## Ta8Ga2AlGeC4 (space group Imm2, orthorhombic)
r²SCAN results
ΔHf: -0.57 eV/atom

## SmCo2B2 (samarium cobalt boride) (space group I4/mmm, tetragonal)
PET-OMat-S (machine-learned potential) results
ΔHf: -0.52 eV/atom

## VMoSiGe3 (space group Cm)
r²SCAN results
ΔHf: -0.15 eV/atom

## Hf2TiN (space group Immm)
PET-MAD-S 1.6 (machine-learned potential) results
ΔHf: -1.00 eV/atom

## Ta2Ni3Ge (space group P63/mmc)
SevenNet-l3i5 (machine-learned potential) results
ΔHf: -0.34 eV/atom

## V3SnGe5 (vanadium tin germanide) (space group C2, monoclinic)
PBEsol results
ΔHf: -0.17 eV/atom

## eulytite (Bi4Si3O12)
HSE06 results
remark: doubtful: it includes the strain energy of another functional's geometry
ΔHf: -2.09 eV/atom

## C2SiGe5 (space group Pm, monoclinic)
MACE-MPA-0 (machine-learned potential) results
remark: doubtful: it relaxed to a cell whose proportions differ from the given one's by over 8%
ΔHf: 0.36 eV/atom

## HfTaTi2Se8 (hafnium tantalum titanium selenide) (space group C2/m, monoclinic)
LDA results
remark: doubtful: it includes the strain energy of another functional's geometry
ΔHf: -1.12 eV/atom

## V3Te2 (vanadium telluride) (space group I4/mmm, tetragonal)
LDA results
remark: doubtful: it includes the strain energy of another functional's geometry
ΔHf: -0.19 eV/atom

## LuCuO3 (space group Pnma)
r2SCAN+D3(BJ)-ATM results
ΔHf: -2.27 eV/atom

## Cd4ZnS4Se (space group R3m)
r²SCAN results
ΔHf: -0.83 eV/atom

## ScIn2Ga2N5 (scandium indium gallium nitride) (space group Cm, monoclinic)
PET-MAD-S 1.6+D3(BJ) (machine-learned potential) results
ΔHf: -0.69 eV/atom

## V9Ir intermetallic (space group C2/m, monoclinic)
HSE06 results
remark: doubtful: it includes the strain energy of another functional's geometry
ΔHf: -0.28 eV/atom

## WSi2C3 (space group I-4m2, tetragonal)
LDA results
remark: doubtful: it includes the strain energy of another functional's geometry
ΔHf: 0.27 eV/atom

## La2ZnPtO6 (lanthanum zinc platinum oxide) (space group R-3, rhombohedral)
SevenNet-0 (machine-learned potential) results
ΔHf: -2.24 eV/atom

## Rb4Mg4Bi3As (rubidium magnesium bismuth arsenide) (space group I4mm, tetragonal)
HSE06 results
ΔHf: -0.61 eV/atom

## Zr2TaSe6 (zirconium tantalum selenide) (space group R-3, rhombohedral)
rVV10 results
ΔHf: -1.10 eV/atom

## Cd2Zn3S3Se2 (space group R3m, rhombohedral)
AM05 results
remark: doubtful: it includes the strain energy of another functional's geometry
ΔHf: -0.62 eV/atom

## Y5GeTe4 (space group I4/m)
PBEsol results
ΔHf: -1.37 eV/atom

## SrPd2Ga3 (space group P6/mmm)
PBEsol results
ΔHf: -0.64 eV/atom

## Mg3Y2Lu2Co2 intermetallic (space group P2/m, monoclinic)
PBEsol results
ΔHf: -0.15 eV/atom

## NaBa3P (sodium barium phosphide) (space group P6_3/mmc, hexagonal)
PET-OMat-S (machine-learned potential) results
ΔHf: -0.47 eV/atom

## CSi4 (space group Imm2)
r²SCAN results
ΔHf: 0.14 eV/atom

## Mg8Sn2Se5STe4 (space group Pm, monoclinic)
WC results
remark: doubtful: it includes the strain energy of another functional's geometry
ΔHf: -0.93 eV/atom

## Hf2Ti4PdSb (space group Pm)
PBEsol results
ΔHf: -0.36 eV/atom

## Cd4Si3GeP4As4 (space group P1, triclinic)
LAK results
remark: doubtful: it includes the strain energy of another functional's geometry
ΔHf: -0.22 eV/atom

## Zr4GeC2As (space group P-6m2, hexagonal)
PET-OMat-S (machine-learned potential) results
ΔHf: -0.94 eV/atom

## Au3Ag2In4 intermetallic (space group P3m1, trigonal)
WC results
remark: doubtful: it includes the strain energy of another functional's geometry
ΔHf: -0.07 eV/atom

## LaScZnIn (space group P42/mmc)
PBEsol+SOC results
remark: doubtful: it includes the strain energy of another functional's geometry
ΔHf: -0.28 eV/atom

## IrRh2Pt intermetallic (space group R-3m, rhombohedral)
PBEsol results
ΔHf: -0.03 eV/atom

## Rh5AgIn4 intermetallic (space group P4/mmm, tetragonal)
r2SCAN+D3(BJ)-ATM results
ΔHf: -0.38 eV/atom